DFT results

Compound & Space group & Case & Functional & Lattice parameter a [Å] & Unit-cell parameter b [Å] & Cell length c [Å] & Density [g/cm³] & Average nearest-neighbor distance [Å] & Shortest Sn nearest-neighbour distance [Å] \\
\hline
La3Li2Sn2 & Immm & +1.2% biaxial strain in the (001) plane & r²SCAN & 4.697 & 4.803 & 18.70 & 5.259 & 2.925 & 2.750 \\